DFT results

Compound; Symmetry; Case; Functional; Remark; Result; measured
VNbCa3O8; #8; -; GGA-PBEsol; doubtful; mean electron effective mass 3.48 electron masses; -
Pt3RuCa2; #166; -; r2SCAN meta-GGA; -; formation energy -0.74 eV per atom; -
gallium germanium telluride (GaGeTe); #12; +0.75% uniaxial strain parallel to [100]; rVV10; doubtful: it relaxed to a cell whose proportions differ from the given one's by over 8%; "energy relative to the unstrained cell 0.362 meV/atom; uniaxial stress, positive in tension 0.527 GPa"; -
3R-molybdenum diselenide; -; biaxially strained by -1.2% in the (0001) plane; PBEsol on HSE06 bands+SOC; -; "electron mobility at 300 K (mean over directions) 198.4 cm²/(V s); electron mobility at 300 K (in the strained plane, on average) 181.1 cm²/(V s); electron mobility at 300 K (normal to the strained plane) 233.2 cm²/(V s); hole mobility at 300 K (mean over directions) 146.5 cm²/(V s); hole mobility at 300 K (in the strained plane, on average) 167.5 cm²/(V s)"; MoSe2 (P63/mmc): electron mobility = 15 cm²/(V s) (298 K, n-type)
Zn2SrGe2; #164; -; HSE12; -; volume 23.2 Å³ per atom; -
MgCd3SeTe3; Pmm2; -1% uniaxial strain along [010]; r2SCAN meta-GGA; -; calculated band gap 1.33 eV; -
GaB4P5; #160; -; AM05; -; density of states within about 0.2 eV of the Fermi level 0.087 states/eV per atom; -
RuCaSi2; #123; -; GGA-PBEsol; -; lowest optical phonon at the zone centre (negative if imaginary) 104.2 cm⁻¹; -
V3HfSi2C2; #156; -; PET-OMat-S (machine-learned potential); -; bulk modulus 183 GPa; -
AlCrMnW; #216; -; GGA-PBEsol; -; lowest optical phonon at the zone centre (negative if imaginary) 197.1 cm⁻¹; -
GaAlSb2; R3m; -; GGA-PBEsol; -; volume 29.0 Å³ per atom; -
InAl4P4Sb; R3m; -; PET-OMat-S (machine-learned potential); -; volume 23.6 Å³ per atom; -